Computed values

Q: What does r²SCAN give for the Nb-Rh-Ir compound NbRhIr2 (P4/mmm, tetragonal)?
A: The stiffness coefficient c11 is 524 GPa, the stiffness coefficient c12 is 203 GPa, the stiffness coefficient c13 is 223 GPa, the stiffness coefficient c33 is 510 GPa, the stiffness coefficient c44 is 240 GPa and the stiffness coefficient c66 is 237 GPa.

Task: estimate the r²SCAN result for the V-Ni-Rh compound VNi14Rh (Amm2, orthorhombic).
Answer: volume per atom 11 Å3/atom

Q: What does r2SCAN+U give for the lanthanum tungsten oxide LaW9O28 (P6mm, hexagonal)?
A: The calculated band-gap energy is 0.0 eV.

Q: What does r2SCAN+U+rVV10 give for the cesium beryllium vanadium chloride CsBe2VCl8 (R-3, rhombohedral)?
A: The hole effective density of states (Nv) at 300 K is 3.4e+20 per cm³, the splitting between the top valence band and the next same-spin band is 0.00 eV and the energy separation between the spin-up and spin-down valence-band maxima is 0.19 eV.